| Crystal | Symmetry | Method | Net moment [μB/atom] |
|---|---|---|---|
| AsEu2Fe4P3 | Amm2 | PBEsol | 1.4 |
| CrLiSe2 | R3m | PBEsol | 0.8 |